{"compound": "Co at the Σ3 (112)[1-10] symmetric tilt grain boundary in fcc Cu", "system": "one solute atom per 0.63 nm²", "method": "DFT (PBEsol)", "remark": "only its sign in r2SCAN was checked against measurements", "Rice-Wang change in the work of separation per solute atom (negative if embrittling) (solute at its most stable site on either fracture surface) [eV]": 0.01}
{"compound": "Re at a Σ3(110) twist GB in bcc Mo", "system": "solute coverage of one atom per 0.84 nm²", "method": "DFT (r2SCAN)", "remark": "only its sign was checked against measurements", "Rice-Wang change in the work of separation per solute atom (negative if embrittling) (solute left where the cleavage finds it) [eV]": 0.15, "change in the work of separation per area (solute left where the cleavage finds it) [J/m²]": 0.03}